{"formula": "cubic Ga₆CrLa₂", "sg": "Fm-3m", "xc": "r2SCAN", "plasma frequency [eV]": 2.24, "root-mean-square Fermi velocity [×10⁵ m/s]": 3.16, "product of resistivity and mean free path [×10⁻¹⁶ Ω m²]": 33.9}
{"formula": "trigonal ordered W₀.₇₅Mo₀.₂₅Te₀.₅Se₀.₅S", "sg": "P3m1", "xc": "r2SCAN+rVV10", "plasma frequency [eV]": 0.54, "root-mean-square Fermi velocity [×10⁵ m/s]": 1.89, "product of resistivity and mean free path [×10⁻¹⁶ Ω m²]": 358, "lowest plasma frequency ωp [eV]": 0.00, "largest principal plasma frequency [eV]": 0.66, "best-axis ρλ [×10⁻¹⁶ Ω m²]": 239}
{"formula": "orthorhombic In₅Ba", "sg": "Cmmm", "xc": "r2SCAN", "plasma frequency [eV]": 5.07, "root-mean-square Fermi velocity [×10⁵ m/s]": 8.17, "product of resistivity and mean free path [×10⁻¹⁶ Ω m²]": 17.0, "lowest plasma frequency ωp [eV]": 3.99, "largest principal plasma frequency [eV]": 5.55, "best-axis ρλ [×10⁻¹⁶ Ω m²]": 14.6}
{"formula": "Sc3HfRu4", "sg": "R-3m", "xc": "r2SCAN", "plasma frequency [eV]": 6.42, "root-mean-square Fermi velocity [×10⁵ m/s]": 6.67, "product of resistivity and mean free path [×10⁻¹⁶ Ω m²]": 8.68, "lowest plasma frequency ωp [eV]": 6.40, "largest principal plasma frequency [eV]": 6.42, "best-axis ρλ [×10⁻¹⁶ Ω m²]": 8.65}
{"formula": "tetragonal NbTiLaGe₂", "sg": "I-4m2", "xc": "r2SCAN", "plasma frequency [eV]": 1.90, "root-mean-square Fermi velocity [×10⁵ m/s]": 2.19, "product of resistivity and mean free path [×10⁻¹⁶ Ω m²]": 32.4, "lowest plasma frequency ωp [eV]": 1.78, "largest principal plasma frequency [eV]": 1.96, "best-axis ρλ [×10⁻¹⁶ Ω m²]": 30.7}
{"formula": "hexagonal ZnMnMg₁₄", "sg": "P-6m2", "xc": "r2SCAN", "plasma frequency [eV]": 5.10, "root-mean-square Fermi velocity [×10⁵ m/s]": 7.22, "product of resistivity and mean free path [×10⁻¹⁶ Ω m²]": 14.9, "lowest plasma frequency ωp [eV]": 4.84, "largest principal plasma frequency [eV]": 5.22, "best-axis ρλ [×10⁻¹⁶ Ω m²]": 14.2}
{"formula": "zeta phase Zn₁₃Fe", "xc": "r2SCAN", "plasma frequency [eV]": 4.91, "root-mean-square Fermi velocity [×10⁵ m/s]": 7.54, "product of resistivity and mean free path [×10⁻¹⁶ Ω m²]": 17.4, "lowest plasma frequency ωp [eV]": 4.56, "largest principal plasma frequency [eV]": 5.08, "best-axis ρλ [×10⁻¹⁶ Ω m²]": 16.2}
{"formula": "tetragonal Pt₄Ca₂Ge₃As", "sg": "P-4m2", "xc": "r2SCAN", "plasma frequency [eV]": 4.61, "root-mean-square Fermi velocity [×10⁵ m/s]": 6.11, "product of resistivity and mean free path [×10⁻¹⁶ Ω m²]": 14.9, "lowest plasma frequency ωp [eV]": 2.54, "largest principal plasma frequency [eV]": 5.36, "best-axis ρλ [×10⁻¹⁶ Ω m²]": 10.8}
{"formula": "TbRuGe", "sg": "Pnma", "xc": "r2SCAN", "plasma frequency [eV]": 2.88, "root-mean-square Fermi velocity [×10⁵ m/s]": 2.81, "product of resistivity and mean free path [×10⁻¹⁶ Ω m²]": 18.3, "lowest plasma frequency ωp [eV]": 2.09, "largest principal plasma frequency [eV]": 3.56, "best-axis ρλ [×10⁻¹⁶ Ω m²]": 13.1}
{"formula": "rhombohedral Zn₈Au₆Sc", "sg": "R-3", "xc": "r2SCAN", "plasma frequency [eV]": 4.37, "root-mean-square Fermi velocity [×10⁵ m/s]": 6.81, "product of resistivity and mean free path [×10⁻¹⁶ Ω m²]": 18.9, "lowest plasma frequency ωp [eV]": 4.11, "largest principal plasma frequency [eV]": 4.50, "best-axis ρλ [×10⁻¹⁶ Ω m²]": 18.0}
{"formula": "monoclinic Mo₆InTe₆", "sg": "C2/m", "xc": "r2SCAN+rVV10", "plasma frequency [eV]": 1.38, "root-mean-square Fermi velocity [×10⁵ m/s]": 2.14, "product of resistivity and mean free path [×10⁻¹⁶ Ω m²]": 61.7, "lowest plasma frequency ωp [eV]": 0.47, "largest principal plasma frequency [eV]": 1.91, "best-axis ρλ [×10⁻¹⁶ Ω m²]": 38.1}
{"formula": "tetragonal Mo₄SiB", "sg": "P4/mcc", "xc": "r2SCAN", "plasma frequency [eV]": 4.84, "root-mean-square Fermi velocity [×10⁵ m/s]": 4.20, "product of resistivity and mean free path [×10⁻¹⁶ Ω m²]": 9.43, "lowest plasma frequency ωp [eV]": 3.92, "largest principal plasma frequency [eV]": 6.29, "best-axis ρλ [×10⁻¹⁶ Ω m²]": 5.78}
{"formula": "Sr2Ir4GaGe3", "sg": "P-4m2", "xc": "r2SCAN", "plasma frequency [eV]": 3.90, "root-mean-square Fermi velocity [×10⁵ m/s]": 5.31, "product of resistivity and mean free path [×10⁻¹⁶ Ω m²]": 17.7, "lowest plasma frequency ωp [eV]": 2.72, "largest principal plasma frequency [eV]": 4.37, "best-axis ρλ [×10⁻¹⁶ Ω m²]": 14.2}
{"formula": "hexagonal Co₆WTa", "sg": "P-6m2", "xc": "r2SCAN", "plasma frequency [eV]": 2.85, "root-mean-square Fermi velocity [×10⁵ m/s]": 2.73, "product of resistivity and mean free path [×10⁻¹⁶ Ω m²]": 18.5, "lowest plasma frequency ωp [eV]": 2.65, "largest principal plasma frequency [eV]": 2.94, "best-axis ρλ [×10⁻¹⁶ Ω m²]": 17.6}
{"formula": "tetragonal Bi₄GaSr₂", "sg": "I4/mmm", "xc": "r2SCAN+rVV10", "plasma frequency [eV]": 6.08, "root-mean-square Fermi velocity [×10⁵ m/s]": 11.9, "product of resistivity and mean free path [×10⁻¹⁶ Ω m²]": 16.5, "lowest plasma frequency ωp [eV]": 2.49, "largest principal plasma frequency [eV]": 7.24, "best-axis ρλ [×10⁻¹⁶ Ω m²]": 12.0}
{"formula": "trigonal CrAg₂Rb₃F₉", "sg": "P-3m1", "xc": "r2SCAN+U", "plasma frequency [eV]": 0.57, "root-mean-square Fermi velocity [×10⁵ m/s]": 1.03, "product of resistivity and mean free path [×10⁻¹⁶ Ω m²]": 180, "lowest plasma frequency ωp [eV]": 0.36, "largest principal plasma frequency [eV]": 0.66, "best-axis ρλ [×10⁻¹⁶ Ω m²]": 148}
{"formula": "WMo5", "sg": "C2/m", "xc": "r2SCAN", "plasma frequency [eV]": 7.95, "root-mean-square Fermi velocity [×10⁵ m/s]": 8.58, "product of resistivity and mean free path [×10⁻¹⁶ Ω m²]": 7.02, "lowest plasma frequency ωp [eV]": 7.92, "largest principal plasma frequency [eV]": 7.98, "best-axis ρλ [×10⁻¹⁶ Ω m²]": 6.88}
{"formula": "HfZrAuC", "sg": "R3m", "xc": "r2SCAN", "plasma frequency [eV]": 3.08, "root-mean-square Fermi velocity [×10⁵ m/s]": 3.73, "product of resistivity and mean free path [×10⁻¹⁶ Ω m²]": 22.8, "lowest plasma frequency ωp [eV]": 2.02, "largest principal plasma frequency [eV]": 3.49, "best-axis ρλ [×10⁻¹⁶ Ω m²]": 19.2}
{"formula": "tetragonal Sn₃Rh₄La₂Ca", "sg": "P-4m2", "xc": "r2SCAN", "plasma frequency [eV]": 2.98, "root-mean-square Fermi velocity [×10⁵ m/s]": 3.37, "product of resistivity and mean free path [×10⁻¹⁶ Ω m²]": 20.1, "lowest plasma frequency ωp [eV]": 2.26, "largest principal plasma frequency [eV]": 3.29, "best-axis ρλ [×10⁻¹⁶ Ω m²]": 16.6}
{"formula": "monoclinic Pd₂BaSi₂", "sg": "C2/c", "xc": "r2SCAN", "plasma frequency [eV]": 2.82, "root-mean-square Fermi velocity [×10⁵ m/s]": 4.45, "product of resistivity and mean free path [×10⁻¹⁶ Ω m²]": 29.0, "lowest plasma frequency ωp [eV]": 2.60, "largest principal plasma frequency [eV]": 3.04, "best-axis ρλ [×10⁻¹⁶ Ω m²]": 25.5}
{"formula": "Zr4CoC2", "sg": "Cmcm", "xc": "r2SCAN", "plasma frequency [eV]": 2.25, "root-mean-square Fermi velocity [×10⁵ m/s]": 2.85, "product of resistivity and mean free path [×10⁻¹⁶ Ω m²]": 30.9, "lowest plasma frequency ωp [eV]": 1.45, "largest principal plasma frequency [eV]": 3.21, "best-axis ρλ [×10⁻¹⁶ Ω m²]": 17.0}
{"formula": "orthorhombic AlPd₂MgBa₂", "sg": "Ibam", "xc": "r2SCAN+rVV10", "plasma frequency [eV]": 2.92, "root-mean-square Fermi velocity [×10⁵ m/s]": 3.66, "product of resistivity and mean free path [×10⁻¹⁶ Ω m²]": 23.6, "lowest plasma frequency ωp [eV]": 1.48, "largest principal plasma frequency [eV]": 3.50, "best-axis ρλ [×10⁻¹⁶ Ω m²]": 16.9}
{"formula": "YPdCuSn", "sg": "F-43m", "xc": "r2SCAN", "plasma frequency [eV]": 4.62, "root-mean-square Fermi velocity [×10⁵ m/s]": 6.92, "product of resistivity and mean free path [×10⁻¹⁶ Ω m²]": 16.5}
{"formula": "YbNiGa4", "sg": "Cmcm", "xc": "r2SCAN", "plasma frequency [eV]": 4.38, "root-mean-square Fermi velocity [×10⁵ m/s]": 5.83, "product of resistivity and mean free path [×10⁻¹⁶ Ω m²]": 16.0, "lowest plasma frequency ωp [eV]": 2.97, "largest principal plasma frequency [eV]": 5.52, "best-axis ρλ [×10⁻¹⁶ Ω m²]": 10.3}